Simulation summary

Within MS-B86bl, CdCl₂SSn in Cmcm is found to have a mh* (harmonic average over directions) of 1.557 m0.
A neutral Cu-on-Pb antisite in CuPbAsO4 in P-1 (28-atom cell) was studied in r²SCAN, where its mean outward displacement of first-shell atoms from the defect site equals 0.028 Å and its maximum host-atom displacement equals 0.640 Å.
Hf2Zr2MoWIr2 in P-4m2 was studied in r²SCAN, where its mean atomic volume equals 17.7 Å³ per atom.
Within r²SCAN, MoNbTaW in Cmmm is found to have a mean atomic volume of 16.8 Å³ per atom.
Within r2SCAN+D3(BJ), the (11-20) surface plane of CMgTi₂ in R-3m (thickness t = 4.6 Å) is found to have a vacuum work function of 3.35 eV.
Within HSE06, Ag₂SeTe₂ in C2/m (remark: doubtful: it includes the strain energy of another functional's geometry) is found to have a formation enthalpy of 0.05 eV/atom.
Au6Si in R-3 was studied in PBEsol+SOC, where its density of states within about 0.4 eV of the Fermi energy equals 0.305 states/eV per atom.
The (100) surface of NbPd4 in I4/m (12.5 Å film) was studied in LDA, where its vacuum work function equals 4.81 eV.
Within LDA, vanadium at the Ti position in NiSb₂Ti₃Zr₃ in P31m (1 in every 9 substituted) is found to have a density of states within about 0.4 eV of the Fermi energy of 1.039 states/eV per atom.
Nb substituting for Ta in Ta2Pt9Al in P4/mmm (1 in 4) was studied in AM05 (remark: doubtful: it includes the strain energy of another functional's geometry), where its substitution energy equals 0.18 eV.
Within GGA-PBEsol, the (0001) surface of PuCl3 in P63/m (8.3 Å film) is found to have a surface formation energy of 0.18 J m-2.
Within r²SCAN, Pt substituting for W in WAs2 in C2/m (1 in 12) is found to have a density of states within about 0.4 eV of the Fermi energy of 0.364 states/eV per atom.
Within mBEEF, a Sb_Si center in Co₃Si in P6₃/mmc (1 in every 6 substituted) is found to have a density of states within about 0.4 eV of the Fermi energy of 0.914 states/eV per atom.
A neutral Ti vacancy in Ti2TaGe2 in P4/mbm (30-atom cell) was studied in HSE06, where its density of states within about 0.4 eV of the Fermi energy equals 0.399 states/eV per atom.
Within HSE06+D3, I₂S₂Ti in P-1 is found to have a theoretical direct gap Eg,dir of 1.800 eV.
Within r²SCAN, MoTi₂ in I4/mmm is found to have a formation enthalpy of -0.05 eV/atom.